Q: What does r²SCAN give for NiAuZn [P4mm]?
A: The mass per unit volume is 13.02 g/cm3, the cohesive energy is 3.32 eV/atom and the DOS at E_F is 0.38 per eV per atom.

Task: estimate the r²SCAN result for LaAgTi2O6 [Fm-3m].
Answer: electron effective mass m* 0.73 m_0